Simulation summary

formula, space group, method, result
Sc4PdNi2Zn, "R-3m, #166", PET-OMat-S (machine-learned potential), second-order elastic constant C44 28.59 GPa; ν (Hill average) 0.348; longitudinal acoustic velocity (polycrystalline average) 5.000 km/s; transverse elastic wave velocity in the polycrystal 2.411 km/s; Debye temperature (elastic) 312.9 K
MgScZr, "I4mm, #107", PET-OMat-S (machine-learned potential), second-order elastic constant C44 45.49 GPa; ν (Hill average) 0.277; longitudinal acoustic velocity (polycrystalline average) 4.898 km/s; transverse elastic wave velocity in the polycrystal 2.719 km/s; Debye temperature (elastic) 315.1 K
Ru4Rh5, I4/mmm, PET-OMAD-S (machine-learned potential), second-order elastic constant C44 217.7 GPa; ν (Hill average) 0.230; longitudinal acoustic velocity (polycrystalline average) 6.582 km/s; transverse elastic wave velocity in the polycrystal 3.897 km/s; Debye temperature (elastic) 540.8 K
LiMnCl3, R-3, r²SCAN+rVV10, second-order elastic constant C44 15.04 GPa; frequency of the highest optical mode at Γ in the computed cell 280.6 cm^-1; maximum local spin moment 4.548 μB; orbital magnetic moment μL of the most magnetic species 0.001 μB; ν (Hill average) 0.305; longitudinal acoustic velocity (polycrystalline average) 4.635 km/s
Li2Ba2PSb, "P-6m2, #187", PET-OMat-S (machine-learned potential), second-order elastic constant C44 26.38 GPa; ν (Hill average) 0.212; longitudinal acoustic velocity (polycrystalline average) 3.933 km/s; transverse elastic wave velocity in the polycrystal 2.378 km/s; Debye temperature (elastic) 254.5 K
MoRu5Co, "P3m1, #156", PET-OMat-S (machine-learned potential), second-order elastic constant C44 126.5 GPa; ν (Hill average) 0.278
Nb4Mo3Cr, "P4/mmm, #123", MACE-MPA-0 (machine-learned potential), second-order elastic constant C44 30.31 GPa; ν (Hill average) 0.384; longitudinal acoustic velocity (polycrystalline average) 6.052 km/s; transverse elastic wave velocity in the polycrystal 2.630 km/s; Debye temperature (elastic) 347.7 K
MgGa2GeN4, I-42m, PET-OMat-S (machine-learned potential), second-order elastic constant C44 135.9 GPa; ν (Hill average) 0.248; longitudinal acoustic velocity (polycrystalline average) 7.414 km/s; transverse elastic wave velocity in the polycrystal 4.292 km/s; Debye temperature (elastic) 621.2 K